Calculated properties

transition-state theory on optB88-vdW//r²SCAN+rVV10 predicts that the reaction O-H* + HfCpCl3 → O-Hf(C5H5)Cl2* + HCl (HfCpCl3 = trichloro(cyclopentadienyl)hafnium) on OH-terminated amorphous SiO2 (4.1 OH nm⁻²) (1.45 nm² cell, gas at 10 Pa) (remark: r2SCAN+rVV10 missed its lab check on sticking probabilities; a lower path may exist; one patch of a glass that a learned potential made; the slab has a lower form) has an Arrhenius activation energy of the surface reaction starting from the adsorbed state at 250 °C of 0.43 eV, a log10 of the surface reaction rate constant relative to the adsorbed state, k in s⁻¹, T = 250 °C of 8.5, a log10 of the reverse rate constant in s⁻¹ at 250 °C of 7.4 and a log10 of the reaction probability per impingement at T = 250 °C of -1.0.
transition-state theory on rev-vdW-DF2//r²SCAN+rVV10 predicts that the reaction Hf(NMe2)4 → C8H23HfN4* + H* (by C-H scission; Hf(NMe2)4 = tetrakis(dimethylamido)hafnium) at a full inhibitor layer of butanal (bound by butanal → C4H7O* + ½ H2; 3.8 per nm²), less one molecule per cell, on clean Ru(0001) (1.57 nm² cell, gas at 10 Pa) (remark: not checked against measurements; with estimated vibrations) has an Arrhenius activation energy of the surface reaction starting from the adsorbed state at 250 °C of 0.40 eV, a log10 of the surface reaction rate constant relative to the adsorbed state, k in s⁻¹, T = 250 °C of 9.2, a log10 of the reverse rate constant in s⁻¹ at 250 °C of 7.8 and a log10 of the reaction probability per impingement at T = 250 °C of -8.2.
transition-state theory on r²SCAN+rVV10 predicts that the reaction N-H* + LaCp3 → N-La(C5H5)2* + CpH (LaCp3 = tris(cyclopentadienyl)lanthanum) on a-Si3N4 with 4.3 NH2/nm² and 4.3 NH/nm² (1.16 nm² cell, gas at 10 Pa) (remark: this method missed its lab check on sticking probabilities; crowded by its periodic images; its edge-sharing tetrahedra may be unusually reactive; one patch of a glass that a learned potential made; the slab has a lower form) has an Arrhenius activation energy of the surface reaction starting from the adsorbed state at 250 °C of 0.89 eV, a log10(ν / s⁻¹) of the reaction out of the adsorbed state at 250 °C of 13.3, a log10 of the surface reaction rate constant relative to the adsorbed state, k in s⁻¹, T = 250 °C of 4.7, a log10 of the reverse rate constant in s⁻¹ at 250 °C of 10.3 and a log10 of the reaction probability per impingement at T = 250 °C of -0.4.
transition-state theory on r²SCAN+rVV10 predicts that the reaction O-H* + Ta(NMe2)5 → O-Ta(NMe2)4* + HNMe2 (Ta(NMe2)5 = pentakis(dimethylamido)tantalum) on OH-terminated amorphous Al2O3 (7.2 OH nm⁻²) (1.11 nm² cell, gas at 10 Pa) (remark: this method missed its lab check on sticking probabilities; crowded by its periodic images; includes a rearrangement of the surface; one patch of a glass that a learned potential made; other bonds change too; the slab has a lower form) has an Arrhenius activation energy of the surface reaction starting from the adsorbed state at 250 °C of 0.29 eV, a log10(ν / s⁻¹) of the reaction out of the adsorbed state at 250 °C of 15.1 and a log10 of the surface reaction rate constant relative to the adsorbed state, k in s⁻¹, T = 250 °C of 12.3.